Calculations on the (11-20) rhombohedral HfTa surface (space group R-3m) (9.1 Å film) with DFT (PBEsol) yield an E_surf of 2.06 J m⁻².